Simulation summary

| Crystal | Space group | Method | Remark | ΔH_mix relative to Tl3AsSe3 (R3m) and Tl3AsS3 (R3m) [meV/atom] |
|---|---|---|---|---|
| Tl3AsSeS2 | Cm | r²SCAN | doubtful: the cell and its end members may not have kept one structure | 1.928 |